DFT results

rhombohedral Bi1 Na2 Nb1 O6 (space group R3), cell parameters taken from Na2TaNbO6 / PBEsol (remark: doubtful) / hole eff. mass (directional harmonic avg.) 4.782 mₑ